Simulation summary

ScNb2Os4Al(111) (space group P4/mmm) / DFT (r2SCAN) / surface formation energy: 3.1 J/m^2
YAgCdF6(01-11) (space group P-6) / DFT (r2SCAN) / surface formation energy: 0.7 J/m^2
Pd3Pb3Bi4(110) (space group P4/m) / DFT (r2SCAN) / surface formation energy: 0.5 J/m^2
LiNbFeSi(111) (space group F-43m), spin-unpolarized / DFT (r2SCAN) (remark: may be polar) / surface formation energy: 2.0 J/m^2
MgHf4N5(100) (space group I4/m) / DFT (r2SCAN) / surface formation energy: 2.0 J/m^2
Pt5InSi(001) (space group P4/mmm) / DFT (r2SCAN) / surface formation energy: 1.7 J/m^2
ordered Mg0.25Zn0.75O(110) (space group Cmcm) / DFT (r2SCAN) / surface formation energy: 0.8 J/m^2
NaInTe2 (space group R-3m), (10-17) surface / r2SCAN+rVV10 / surface formation energy: 0.3 J/m^2
Sr8Hf3Ge5O24 (space group I41/a), (001) surface / DFT (r2SCAN) / surface formation energy: 1.3 J/m^2
Ni13Pt11 (space group P-3m1), (0001) surface / DFT (r2SCAN) / surface formation energy: 1.7 J/m^2
Fe2AlV3O12(010) (space group Cmcm) / r2SCAN+U / surface formation energy: 0.7 J/m^2
ordered In0.5Ga0.5As(100) (space group F-43m) / r2SCAN+rVV10 / surface formation energy: 0.9 J/m^2